| Compound | Space group | Theory | Calculated least direct gap [eV] |
|---|---|---|---|
| V4O7F5 | P1, triclinic | HSE06 hybrid DFT | 2.68 |
| Rb2KMnH6 | Fm-3m, cubic | HSE06 hybrid DFT | 2.37 |